First-principles data

Within optB88-vdW//rev-vdW-DF2, the SiH3Cl* → SiH3* + Cl* elementary reaction on Si-terminated Mo3Si ((110) facet) with an Cl precoverage of 8.9 per nm² (1.35 nm² cell) (remark: the same calculation in rev-vdW-DF2 missed its lab check on clean surfaces' barriers; the layer rearranges into a higher form than its reference, and a lower one may exist; the saddle has no imaginary mode on a rigid slab; DFT didn't follow the whole path) is found to have a reverse activation barrier from the separately adsorbed products of 0.95 eV.

The band of the Si-O stretch of OH bonded to Si (the higher in wavenumber of 2 such; 3 modes per cell) at the reacting site before the step O-H* + HfCl4 → O-HfCl3* + HCl on α-quartz SiO2(10-10) with 7.6 vicinal silanols per nm² (1.3 nm² cell) was studied in rev-vdW-DF2 (remark: such values missed their lab check in r2SCAN+rVV10), where its harmonic wavenumber (intensity-weighted mean) equals 943 cm-1.

structurally amorphous Co50Ti50 (melt-quenched, begun with parallel moments) was studied in LDA on PBEsol geometries (remark: a learned potential made the glass), where its mean size of an atom's magnetic moment equals 0.00 μB and its largest size of an atom's magnetic moment equals 0.02 μB.

An O atom (bonded to 3 In and 1 Ga; 2.43 Å from the defect) at an O vacancy (charge 0; the missing O was bonded to 2 In and 2 Ga; nearest metals Ga at 1.5 Å, Ga at 1.7 Å, In at 2.5 Å, In at 2.7 Å and In at 3.6 Å) in amorphous In-Ga mixed oxide with a molar In-to-Ga ratio of 3:1 was studied in LAK on r²SCAN geometries (remark: such values missed their lab check; a learned potential made the glass), where its quadrupole coupling C_Q of ¹⁷O equals -2.74 MHz.

Within DFT (r2SCAN), hydrogen interstitial defect in a-In-Hf-O, In/Hf = 5/1 (155-atom sample no. 1, Fermi level at the conduction band minimum, against ½H2) (remark: a learned potential made the glass; the activation energy is too high, to judge by measurements on In-Ga-Zn oxides) is found to have a lowest formation energy plus long-range migration barrier (charge +1) of 0.12 eV.

A C atom (bonded to 1 H at 1.11 Å and 3 Si at 1.93 to 1.94 Å; bonded to the added H; 3.9 Å into the 4H-SiC from the interface at the Si face (0001) of 4H-SiC) at interstitial H (charge +1; 4.6 Å into the 4H-SiC from the interface at the Si face (0001) of 4H-SiC) in a stack of Al2O3 layer on the 4H-SiC(0001) surface was studied in hybrid DFT (HSE06) (remark: one small model of the interface), where its intrinsic-atomic-orbital (IAO) charge of C (ground state) equals -1.01 e.

Within RPBE//rev-vdW-DF2, the reaction MoHCp2* → MoCp2* + H* on Si-terminated hexagonal MoSi2(10-11) (remark: this method puts whole depositions too far uphill; the surface itself rearranges) is found to have a reaction energy (each species adsorbed separately) of -0.72 eV.

An S atom (in SH; bonded to H, and to Si of the surface) of reacted atomic S (turned into SH (with H from the slab, on Si)) on H-terminated Si(111) (one H per top-layer Si atom) (coverage 0.87 per nm²) was studied in PBEsol ΔSCF on r²SCAN+rVV10 geometries (remark: not checked against measurements; other products may be lower), where its core-level S 2p3/2 binding-energy shift (relative to S bonded to 2 H in gaseous H2S) equals -2.98 eV.

Within hybrid DFT (HSE06), a normal Si–Si bond plus one extra H atom near the interface of SiO2 with Si0.75Ge0.25(001) pseudomorphically strained to Si (1.5 Å into the Si0.75Ge0.25 from interface 1) (remark: one site in one model; shallow levels aren't counted; the passivant doesn't stay bonded at the defect; the defect moves or rebonds away from this site) is found to have a stable charge with the Fermi level at the VBM of Si0.75Ge0.25 of 1 e and a stable charge with the Fermi level at the CBM of Si0.75Ge0.25 of -1 e.

The reaction Cl* + H* → HCl(g) (recombinative desorption) at neighbouring atoms of two dimers in one row (Si-Cl and Si-H) on otherwise hydrogen-covered Si0.25Ge0.75(001)-(2×1) surface (2.51 nm² cell) was studied in transition-state theory on HSE06-D3(BJ)//r²SCAN+rVV10 (remark: r2SCAN+rVV10 missed its lab check on barriers; a lower path may exist; one random arrangement of the alloy; the products lie above the transition state), where its log10 of the rate constant of crossing the barrier in s⁻¹ (300 °C) equals -12.1, its log10 of the rate constant of crossing the barrier in s⁻¹ (400 °C) equals -8.2 and its log10 of the rate constant of crossing the barrier in s⁻¹ (500 °C) equals -5.3.

Se_O in α-MoO3 (on the 4c site with 1 Mo neighbours at a mean 1.67 Å) was studied in hybrid DFT (HSE06) (remark: this charge state isn't settled), where its distance from the Se atom to its nearest neighbour, Mo (charge -1) equals 2.17 Å and its displacement of the Se atom from the lattice site (charge -1) equals 0.29 Å.

The La_Zr-Sr_Hf associate in ordered Hf0.5Zr0.5O2 (No. 7) (polar orthorhombic phase, Hf and Zr in alternate (001) planes, charge 0, spin 1/2, about C1 symmetry, nucleus: Zr with 7 O at 2.11 to 2.19 Å, 2.14 Å from the atom with the most spin) was studied in PBEsol on HSE06 geometries (remark: the defect's images may have set the spin's place), where its quadrupole coupling eQVzz/h of ⁹¹Zr equals 8.72 MHz and its net spin on the atom (in its Voronoi cell) equals -0.005 electrons.

a shorted capacitor of polar (Pca21) ZrO2 (001) between W(110) electrodes (8 cation planes thick, bcc W strained to fit the film, abrupt single-domain model, polarization counted from cubic fluorite, with 1/2 O removed and 1/2 N added for each outermost cation at its top interface, polarized away from the top interface) was studied in TASK on r²SCAN+rVV10 geometries (remark: not checked against measurements), where its shift of the top interface's electron barrier from the stoichiometric interface's equals -0.12 eV.

A free-standing 0.84 nm diameter [0001] nanowire of Ni2Al3 (P-3m1) (20 atoms per repeat, as Al12Ni8) was studied in RPBE on rescaled r²SCAN geometries (remark: not checked against measurements), where its excess energy over the bulk crystal (0 K) equals 0.711 eV/atom and its excess energy per nominal surface area (0 K) equals 1.72 J/m².

the aqueous cleavage of the Si-N bond of SiF3-NHSiF3 (a cluster model of silicon nitride) by acid hydrolysis with H3O⁺ (3 further explicit waters, etchant at 1 mol/L, associative path) was studied in LC-ωPBE-D3(BJ)/SMD//B3LYP-D4 (remark: this method missed its lab check; the change with temperature is unreliable; probably too high, as the hydronium must stay beside the bond; ωB97M-V's Si-N barriers are far below those from measured etch rates), where its log10 of the Eyring rate per bond in s⁻¹ (80 °C, 1 mol/L of etchant) equals 4.3 and its log10 of the Eyring rate per bond in s⁻¹ (160 °C, 1 mol/L of etchant) equals 3.9.

A surface As atom (bonded to 3 Ga, and to C of the adsorbate; 0.4 Å below the adsorbate-free surface's top heavy atom) beside intact adsorbed hexafluoroacetylacetone (enol) on clean GaAs(110) (coverage 0.74 per nm²) was studied in r²SCAN ΔSCF on r²SCAN+rVV10 geometries (remark: its lab check passed, but had no case like this; its calibration, in a metal, may not carry over), where its core-level As 3d5/2 binding energy (from the vacuum level of the adsorbate-free surface, calibrated to one measured line) equals 46.25 eV.

the gas-phase dissociative electron attachment e⁻ + Si(nBu)Cl3 → Si(nBu)Cl2 + Cl⁻ was studied in CCSD(T)//ωB97X-D3(BJ) (remark: not checked against measurements), where its thermochemical threshold energy at 0 K equals 1.29 eV.

Within r²SCAN+rVV10, a rearranged form of hydroxylated hexagonal La2O3(0001), with OH, after adsorbing 6.7 HCl per nm² (1.20 nm² cell) (remark: a rebuilt layer, which a real surface needn't reach) is found to have a mean Bader charge before the modification (lifted surface La bonded to 3 Cl of the added atoms) of 2.15 e, a mean Bader charge after the modification (lifted surface La bonded to 3 Cl of the added atoms) of 2.19 e, a mean length of the intact back bonds to O before the modification (lifted surface La bonded to 3 Cl of the added atoms) of 2.523 Å and a mean length of the intact back bonds to O after the modification (lifted surface La bonded to 3 Cl of the added atoms) of 2.500 Å.

Within HSE06 ΔSCF on r²SCAN+rVV10 geometries, a Si atom (in SiH3; bonded to 3 H, and to O of the surface) of reacted SiH3Cl (split into SiH3 (on O) and Cl (on Hf)) on clean monoclinic HfO2(-111) slab (coverage 0.76 per nm²) (remark: not checked against measurements; other products may be lower) is found to have a core-level Si 2p3/2 binding-energy shift (relative to Si bonded to 3 H and Cl in gaseous SiH3Cl) of -1.43 eV.

the [Ru(C2H8N2)(OH)(H2O)3]⁺ cation in water (octahedral, singlet, ligand bound by 2 amine N; ligand, in any protonation state: ethylenediamine) was studied in B3LYP-D4/C-PCM with no outer waters, where its O-H bond length of the most positive H equals 0.970 Å, its zero-point energy equals 532.5 kJ/mol and its coordination number of Ru equals 6.

Within DD-PBE0 on HSE06 geometries, the F_O-F_O associate in MgO (charge +1, spin 1/2, about D2h symmetry, nucleus: Mg with 4 O at 2.02 to 2.09 Å, with the most spin, mean of 2 alike) (remark: this charge is never the stable one; the isotropic part lacks core polarization) is found to have an isotropic ²⁵Mg hyperfine coupling a of -81.9 MHz and an axial ²⁵Mg hyperfine coupling b (A∥ = a + 2b) of -2.50 MHz.

Within LC-ωPBE-D3(BJ)/SMD//B3LYP-D4, the aqueous oxidation of the Si-Si bond of SiH(OH)2-SiH3 (a cluster model of silicon) by H2O2 with HF (3 further explicit waters, etchant at 1 mol/L, its parts already together, multistep oxidation) (remark: this method missed its lab check) is found to have a Gibbs energy barrier at 25 °C (largest rise from the reactants or any minimum reached first) of 107.9 kJ/mol and a log10 of the Eyring rate per bond in s⁻¹ (25 °C, 1 mol/L of preassociated etchant) of -6.1.

interstitial F in amorphous Ga-Zn oxide (Ga:Zn = 5:1) (charge -1, as a fluoride ion, with F bonded to Ga at 2.09 Å, Ga at 2.10 Å, Ga at 2.23 Å, Ga at 2.30 Å) was studied in DFT (r2SCAN) (remark: a learned potential made the glass), where its highest harmonic wavenumber of the defect's atoms, with the host held equals 402 cm-1 and its Bader charge of that F equals -0.82 e.

K diffusion by exchange with a vacancy in Al (No. 225) (on Al's site, paired with a vacancy of Al) was studied in DFT (r2SCAN), where its magnetic moment of K (in the lowest state) equals 0 μB, its relaxation volume (in the lowest state) equals 19.0 Å³ and its shortest K-Al distance (in the lowest state) equals 2.84 Å.